Simulation summary

Compound & Space group & Theory & Excess of the smallest direct bandgap over the fundamental bandgap at the DD-r2SCANH level [eV] \\
\hline
HgBeTe2 & #122 & DD-r2SCANH with spin-orbit coupling & 0.00 \\